Calculated properties

Cl⁺ fragment ion production via e⁻ + TaClBr₃ → TaBr₃ + Cl⁺ + 2e⁻ in the gas phase by r2SCAN-D4//ωB97X-D3(BJ) (remark: not checked against measurements; a ground state's spin is unsure) => thermodynamic energy threshold E_thr at 0 K 17.59 eV
bare TiN(100) versus amorphous SiO2 with 4.1 OH per nm², initial uptake of W(CO)6 with no inhibitor, precursor at 10 Pa by transition-state theory on optB88-vdW//r2SCAN+rVV10 (no better than guessing on published processes) (remark: r2SCAN+rVV10 missed its lab check on sticking probabilities; first steps on ideal surfaces, not a film's selectivity; one patch of a glass that a learned potential made; the limits are for a further step that takes 1 s or no time; the slab has a lower form; this approach missed its lab check on selectivity) => lower-bound log₁₀ uptake-rate ratio, TiN(100)/SiO₂, at 150 °C 6.9, lower-bound log₁₀ uptake-rate ratio, TiN(100)/SiO₂, at 250 °C 2.9, lower-bound log₁₀ uptake-rate ratio, TiN(100)/SiO₂, at 350 °C 0.1, upper estimate of the log10 relative uptake rate, TiN (100) versus SiO₂, at 150 °C 9.5, upper estimate of the log10 relative uptake rate, TiN (100) versus SiO₂, at 250 °C 8.5, upper estimate of the log10 relative uptake rate, TiN (100) versus SiO₂, at 350 °C 7.8
clean TiN (100) facet, reaction [C4H7O]* + Ru(PhEt)(Et-chd) → [C4H7O]Ru(PhEt)* + Et-chd (Ru(PhEt)(Et-chd) = (1-ethyl-1,4-cyclohexadiene)(ethylbenzene)ruthenium) at a full inhibitor layer of butanal (bound by butanal → C4H7O* + ½ H2; 5.6 per nm²), less one molecule per cell,, 1.78 nm² cell, gas at 10 Pa by transition-state theory on rev-vdW-DF2//r2SCAN+rVV10 (remark: not checked against measurements; from a constrained structure, not a true saddle; the separated products may be too high; the true top may be higher; with estimated vibrations) => log10 of the site-normalized net reaction rate in s⁻¹ at 150 °C, with competing channels neglected -31.5, log10 of the site-normalized net reaction rate in s⁻¹ at 250 °C, with competing channels neglected -25.8, log10 of the site-normalized net reaction rate in s⁻¹ at 350 °C, with competing channels neglected -21.8
orthorhombic Pca21 HfO₂ in which Ce occupies 12.5% of the cation sites as a cluster of neighbouring dopants, stress-free, Hf28Ce4O64 cell, uniform polarization reversal with oxygen crossing the cation planes, through Pbcm by DFT (PBEsol) (remark: the same calculation in r2SCAN+rVV10 missed its lab check; real films switch at far lower fields) => forward-switching intrinsic E_c, from the steepest gradient of the energy–polarization path 18.7 MV/cm, E_c,int from the path's maximum slope, backward direction 19.1 MV/cm
germanium (100) surface in the 2×1 reconstruction with one hydrogen atom at each end of every dimer, etch step (*Ge)2(*GeH)GeF + HF(g) → (*Ge)(*GeH)GeF2 + *GeH (HF breaking the Ge-Ge back bond), 1.28 nm² cell by transition-state theory on HSE06-D3(BJ)//r2SCAN+rVV10 with a ωB97M-V cluster correction (remark: r2SCAN+rVV10 missed its lab check on barriers) => log10 of the forward rate per vacant site (s⁻¹) from the gas at a reactant partial pressure of 1 Torr and 25 °C -20.0, log10 of the forward rate per vacant site (s⁻¹) from the gas at a reactant partial pressure of 1 Torr and 250 °C -10.2, log10 of the forward rate per vacant site (s⁻¹) from the gas at a reactant partial pressure of 1 Torr and 600 °C -4.9, common logarithm of the rate coefficient in s⁻¹ for crossing the barrier from the adsorbed state at 25 °C -18.2, common logarithm of the rate coefficient in s⁻¹ for crossing the barrier from the adsorbed state at 250 °C -5.1, common logarithm of the rate coefficient in s⁻¹ for crossing the barrier from the adsorbed state at 600 °C 1.8
CH₂CHCHC* → CHCHCHC* + H* on Ru/Si-terminated RuSi(110) with the CsCl structure by optB88-vdW//rev-vdW-DF2 (remark: not checked against measurements) => reaction energy with each species adsorbed separately 0.56 eV
O-site N dopant in amorphous InGaZnO (In/Ga/Zn = 5/1/3), at an O site originally bonded to Zn at 2.10 Å, In at 2.10 Å, In at 2.12 Å, In at 2.33 Å by DFT (r2SCAN) (remark: a learned potential made the glass; not checked against measurements, and a related check on crystals missed; a single hole may be bound too weakly; one site in one model) => charge-state transition level (1+/0) under the CBM 0.94 eV, charge-state transition level (0/1-) under the CBM 0.63 eV, charge-state transition level (1+/0) referenced to the VBM 0.25 eV, charge-state transition level (0/1-) referenced to the VBM 0.56 eV
amorphous In-Zn oxide (In:Zn = 2:1), O atom (bonded to 3 In and 1 Zn; 3.30 Å from the defect) at an O vacancy holding one H (charge +1; as H on metal; the missing O was bonded to 3 In and 1 Zn; nearest metals Zn at 2.2 Å, In at 2.2 Å, In at 2.3 Å, In at 2.3 Å and Zn at 3.4 Å) by HSE06 on r2SCAN geometries (remark: such values missed their lab check; a learned potential made the glass) => ¹⁷O quadrupole coupling C_Q (eQV_zz/h) 2.98 MHz
amorphous InGaZnO4 (cooled at 270 K/ps), Zn atom (bonded to 4 O; 3.07 Å from the defect) at an O vacancy (charge +2; the missing O was bonded to 2 In and 2 Zn; nearest metals In at 2.2 Å, In at 2.4 Å, Zn at 2.7 Å, Zn at 2.9 Å and Zn at 3.1 Å) by DFT (r2SCAN) (remark: not checked against measurements; a learned potential made the glass; without the cell's charged background, about 0.2 eV higher per unit of positive charge; with the core hole its sign may differ) => initial-state contribution to the Zn 1s binding energy shift from the average over Zn atoms in the defect-free film 0.51 eV, Zn 1s binding energy shift in the initial-state approximation, relative to the same atom without the defect 0.24 eV
zircon-type ZrSiO₄, defect pair of an O vacancy and an O vacancy, charge 0, atom: O with 1 Si at 1.64 Å and 2 Zr at 2.14 to 2.21 Å, 2.4 Å from the defect by r2SCAN ΔSCF (remark: such values missed their lab check) => change in oxygen 1s binding energy from its perfect-crystal value 0.11 eV, O 1s initial-state CLS vs. defect-free bulk 0.24 eV, final-state contribution to the O 1s core-level shift relative to the perfect crystal -0.13 eV
dissociation of adsorbed RhO(CH₂CHCH₂) into adsorbed Rh(CH₂CHCH₂) and O on Rh(111) by rev-vdW-DF2 (remark: this method missed its lab check) => transition-state energy relative to the adsorbed reactant 0.15 eV
free-standing (010) slab of polar orthorhombic (Pca21) Hf₀.₅Zr₀.₅O₂ with 8 cation layers, polar axis c, Hf and Zr in alternate planes, with 2 × (O replaced by 2 F) on each face per 27 Å² cell by one-shot HSE06 on r2SCAN+rVV10 orbitals and geometries (remark: not checked against measurements; the k-mesh can miss a band edge) => VBM depth below the mean vacuum level of the two faces 8.47 eV, χ (mean of both faces) 2.78 eV, theoretical band gap E_g (counting any surface states) 5.69 eV
alpha-calcium fluoride, substitutional Hf on the Ca site by DD-RSH-CAM => nearest-neighbour distance d_NN of Hf (neighbour: F), charge -1 2.11 Å, displacement of Hf from the lattice site in charge state -1 0.45 Å, nearest-neighbour distance d_NN of Hf (neighbour: F), charge -2 2.29 Å, displacement of Hf from the lattice site in charge state -2 0.38 Å, nearest-neighbour distance d_NN of Hf (neighbour: F), charge -3 2.32 Å, displacement of Hf from the lattice site in charge state -3 0.33 Å
Zr at the (10-12)[1-210] symmetric tilt grain boundary in hcp Ru, substituting for Ru 3.4 Å from the boundary plane, one solute atom per 0.69 nm² by DFT (r2SCAN) (remark: this method missed its lab check) => ΔE_seg (bulk Ru substitutional reference, negative = exothermic segregation) -0.29 eV
a shorted capacitor of tetragonal (P4mm) PbTiO3 (001) between Pt(001) electrodes, 17 cation planes thick, ending in PbO, at -3% biaxial strain, fcc Pt strained to fit the film, abrupt single-domain model by TASK on r2SCAN+rVV10 geometries (remark: not checked against measurements) => electric field in the film perpendicular to the interfaces (positive in the polarisation direction) -2.7 MV/cm
clean Si(001)-2×1, band of the Si-H stretch of SiH bonded to two Cl and Si (one mode per cell) at the reacting site after the step SiH2Cl2(g) → SiHCl2* + H* (at the two atoms of one dimer (bare Si and bare Si)), 2.4 nm² cell by r2SCAN+rVV10 (remark: not checked against measurements; this method's intensities are noisy on Si and Ge, and weak ones by twofold or more; the product may have lower forms) => IR intensity per cell with the field normal to the surface 0.1 km/mol